Calculated properties

At the r²SCAN+U level, BNiO5Rh (P-1) shows an E_f of -1.40 eV per atom.

According to DFT-r2SCAN, DyCr6Ge6 (dysprosium chromium germanide) (Amm2) has an E_f of -0.20 eV per atom.